{"formula": "Gd4Al4O11", "sg": "Pm, No. 6", "xc": "r²SCAN+rVV10", "remark": "without LO-TO splitting", "highest-frequency Γ mode without LO–TO splitting [cm-1]": 751}